DFT results

* an isolated pair of neutral S and Re atoms, lowest electronic state found, relative to the separate atoms: scalar-relativistic Hartree-Fock (remark: not checked against measurements) interaction energy (0.6 Å apart) 913.3 eV, interaction energy (0.7 Å apart) 541.7 eV, interaction energy (0.8 Å apart) 333.3 eV, interaction energy (0.9 Å apart) 207.5 eV
* free pair of neutral titanium and technetium atoms, lowest-energy state found, with respect to the isolated atoms: scalar-relativistic r2SCAN (remark: not checked against measurements; r2SCAN's free Ti atom has a configuration that isn't the lowest in CCSD(T); r2SCAN's free Tc atom has a configuration that isn't the lowest in CCSD(T)) interaction energy (1.5 Å apart) 0.489 eV, interaction energy (1.6 Å apart) -2.142 eV, interaction energy (1.8 Å apart) -3.668 eV
* free pair of neutral carbon and calcium atoms, lowest-energy state found, with respect to the isolated atoms: scalar-relativistic MP2 (remark: not checked against measurements) interaction energy (0.35 Å apart) 812.7 eV, interaction energy (0.4 Å apart) 586.3 eV, interaction energy (0.45 Å apart) 438.2 eV, interaction energy (0.5 Å apart) 335.9 eV, interaction energy (0.6 Å apart) 201.2 eV, interaction energy (0.7 Å apart) 117.2 eV
* free pair of neutral yttrium and rhenium atoms, lowest-energy state found, with respect to the isolated atoms: scalar-relativistic CCSD(T) (remark: not checked against measurements; lacks spin-orbit coupling, which matters here) interaction energy (1.8 Å apart) 2.317 eV, interaction energy (2.2 Å apart) -0.963 eV
* an isolated pair of neutral Mg and Y atoms, lowest electronic state found, relative to the separate atoms: scalar-relativistic Hartree-Fock (remark: not checked against measurements) interaction energy (1.8 Å apart) 7.489 eV, interaction energy (2 Å apart) 4.322 eV, interaction energy (2.2 Å apart) 2.440 eV, interaction energy (2.4 Å apart) 1.323 eV, interaction energy (2.6 Å apart) 0.723 eV, interaction energy (2.8 Å apart) 0.471 eV
* free pair of neutral argon and molybdenum atoms, lowest-energy state found, with respect to the isolated atoms: scalar-relativistic ωB97M-V (remark: not checked against measurements) interaction energy (0.25 Å apart) 8150.1 eV, interaction energy (0.3 Å apart) 5381.4 eV, interaction energy (0.35 Å apart) 3754.2 eV, interaction energy (0.4 Å apart) 2620.3 eV, interaction energy (0.45 Å apart) 1868.8 eV, interaction energy (0.5 Å apart) 1375.7 eV
* free pair of neutral fluorine and germanium atoms, lowest-energy state found, with respect to the isolated atoms: scalar-relativistic ωB97M-V (remark: not checked against measurements) interaction energy (0.15 Å apart) 9673.1 eV, interaction energy (0.2 Å apart) 5530.4 eV, interaction energy (0.25 Å apart) 3526.2 eV, interaction energy (0.3 Å apart) 2349.7 eV, interaction energy (0.35 Å apart) 1585.0 eV, interaction energy (0.4 Å apart) 1099.3 eV
* an isolated pair of neutral Mn and Hg atoms, lowest electronic state found, relative to the separate atoms: scalar-relativistic Hartree-Fock (remark: not checked against measurements) interaction energy (1.3 Å apart) 56.85 eV, interaction energy (1.4 Å apart) 39.14 eV, interaction energy (1.5 Å apart) 26.84 eV, interaction energy (1.6 Å apart) 18.59 eV, interaction energy (1.8 Å apart) 9.180 eV, interaction energy (2 Å apart) 4.739 eV
* free pair of neutral selenium and xenon atoms, lowest-energy state found, with respect to the isolated atoms: scalar-relativistic Hartree-Fock (remark: not checked against measurements) interaction energy (0.3 Å apart) 10750.3 eV, interaction energy (0.35 Å apart) 7331.4 eV, interaction energy (0.4 Å apart) 5104.1 eV, interaction energy (0.45 Å apart) 3605.4 eV, interaction energy (0.5 Å apart) 2635.2 eV, interaction energy (0.6 Å apart) 1515.5 eV
* free pair of neutral titanium and tellurium atoms, lowest-energy state found, with respect to the isolated atoms: scalar-relativistic r2SCAN (remark: not checked against measurements) interaction energy (0.6 Å apart) 1060.9 eV, interaction energy (0.7 Å apart) 620.9 eV, interaction energy (0.8 Å apart) 389.5 eV, interaction energy (0.9 Å apart) 257.2 eV
* free pair of neutral hydrogen and krypton atoms, lowest-energy state found, with respect to the isolated atoms: scalar-relativistic LDA (remark: not checked against measurements) interaction energy (1.2 Å apart) 4.294 eV, interaction energy (1.3 Å apart) 3.039 eV, interaction energy (1.4 Å apart) 2.164 eV, interaction energy (1.5 Å apart) 1.538 eV, interaction energy (1.6 Å apart) 1.084 eV, interaction energy (1.8 Å apart) 0.513 eV
* an isolated pair of neutral Ne and Sr atoms, lowest electronic state found, relative to the separate atoms: scalar-relativistic PBE0 (remark: not checked against measurements) interaction energy (0.2 Å apart) 7316.1 eV, interaction energy (0.25 Å apart) 4607.9 eV, interaction energy (0.3 Å apart) 3021.6 eV, interaction energy (0.35 Å apart) 2058.5 eV, interaction energy (0.4 Å apart) 1455.9 eV, interaction energy (0.45 Å apart) 1065.9 eV
* free pair of neutral bromine and niobium atoms, lowest-energy state found, with respect to the isolated atoms: scalar-relativistic LDA (remark: not checked against measurements) interaction energy (0.3 Å apart) 9014.4 eV, interaction energy (0.35 Å apart) 6019.7 eV, interaction energy (0.4 Å apart) 4186.9 eV, interaction energy (0.45 Å apart) 3042.9 eV, interaction energy (0.5 Å apart) 2211.3 eV, interaction energy (0.6 Å apart) 1176.3 eV
* an isolated pair of neutral Ge and Tl atoms, lowest electronic state found, relative to the separate atoms: scalar-relativistic ωB97M-V (remark: not checked against measurements; lacks spin-orbit coupling, which matters here) interaction energy (1.8 Å apart) 5.246 eV, interaction energy (2 Å apart) 1.384 eV, interaction energy (2.2 Å apart) -0.657 eV, interaction energy (2.4 Å apart) -1.542 eV
* free pair of neutral zinc and cesium atoms, lowest-energy state found, with respect to the isolated atoms: scalar-relativistic r2SCAN (remark: not checked against measurements) interaction energy (0.7 Å apart) 773.3 eV, interaction energy (0.8 Å apart) 467.0 eV, interaction energy (0.9 Å apart) 284.3 eV, interaction energy (1 Å apart) 177.6 eV, interaction energy (1.1 Å apart) 114.8 eV, interaction energy (1.2 Å apart) 76.50 eV
* an isolated pair of neutral As and Sn atoms, lowest electronic state found, relative to the separate atoms: scalar-relativistic LDA (remark: not checked against measurements) interaction energy (1.3 Å apart) 44.87 eV, interaction energy (1.4 Å apart) 28.11 eV, interaction energy (1.5 Å apart) 16.99 eV, interaction energy (1.6 Å apart) 9.522 eV, interaction energy (1.8 Å apart) 1.170 eV, interaction energy (2 Å apart) -2.329 eV
* free pair of neutral nickel and tantalum atoms, lowest-energy state found, with respect to the isolated atoms: scalar-relativistic r2SCAN (remark: not checked against measurements) interaction energy (0.8 Å apart) 390.5 eV, interaction energy (0.9 Å apart) 224.0 eV
* free pair of neutral cesium and gold atoms, lowest-energy state found, with respect to the isolated atoms: scalar-relativistic MP2 (remark: not checked against measurements) interaction energy (0.45 Å apart) 6383.9 eV, interaction energy (0.5 Å apart) 4630.1 eV, interaction energy (0.6 Å apart) 2594.2 eV, interaction energy (0.7 Å apart) 1503.6 eV, interaction energy (0.9 Å apart) 572.0 eV, interaction energy (1 Å apart) 360.5 eV
* free pair of neutral beryllium and potassium atoms, lowest-energy state found, with respect to the isolated atoms: scalar-relativistic Hartree-Fock (remark: not checked against measurements) interaction energy (1.3 Å apart) 11.42 eV, interaction energy (1.4 Å apart) 8.600 eV, interaction energy (1.5 Å apart) 6.727 eV, interaction energy (1.6 Å apart) 5.439 eV, interaction energy (1.8 Å apart) 3.823 eV, interaction energy (2 Å apart) 2.813 eV
* free pair of neutral oxygen and gallium atoms, lowest-energy state found, with respect to the isolated atoms: scalar-relativistic ωB97M-V (remark: not checked against measurements) interaction energy (0.9 Å apart) 56.02 eV, interaction energy (1 Å apart) 31.37 eV, interaction energy (1.1 Å apart) 16.00 eV, interaction energy (1.2 Å apart) 6.681 eV, interaction energy (1.3 Å apart) 1.239 eV, interaction energy (1.4 Å apart) -1.779 eV
* free pair of neutral technetium and tin atoms, lowest-energy state found, with respect to the isolated atoms: scalar-relativistic Hartree-Fock (remark: not checked against measurements) interaction energy (0.8 Å apart) 606.7 eV, interaction energy (0.9 Å apart) 376.8 eV, interaction energy (1 Å apart) 245.0 eV, interaction energy (1.1 Å apart) 163.7 eV, interaction energy (1.2 Å apart) 110.6 eV, interaction energy (1.3 Å apart) 75.38 eV
* an isolated pair of neutral Ag and Hg atoms, lowest electronic state found, relative to the separate atoms: scalar-relativistic ωB97M-V (remark: not checked against measurements) interaction energy (0.9 Å apart) 486.9 eV, interaction energy (1 Å apart) 311.4 eV, interaction energy (1.1 Å apart) 202.8 eV, interaction energy (1.2 Å apart) 133.4 eV, interaction energy (1.3 Å apart) 88.77 eV, interaction energy (1.4 Å apart) 59.06 eV
* free pair of neutral nitrogen and iodine atoms, lowest-energy state found, with respect to the isolated atoms: scalar-relativistic PBE0 (remark: not checked against measurements) interaction energy (0.2 Å apart) 6933.5 eV, interaction energy (0.25 Å apart) 4285.6 eV, interaction energy (0.3 Å apart) 2821.6 eV, interaction energy (0.35 Å apart) 1966.5 eV, interaction energy (0.4 Å apart) 1425.1 eV, interaction energy (0.45 Å apart) 1049.3 eV
* an isolated pair of neutral Ga and Cs atoms, lowest electronic state found, relative to the separate atoms: scalar-relativistic MP2 (remark: not checked against measurements) interaction energy (0.45 Å apart) 3358.1 eV, interaction energy (0.5 Å apart) 2422.6 eV, interaction energy (0.6 Å apart) 1362.7 eV, interaction energy (0.7 Å apart) 814.6 eV, interaction energy (0.8 Å apart) 494.4 eV, interaction energy (0.9 Å apart) 303.6 eV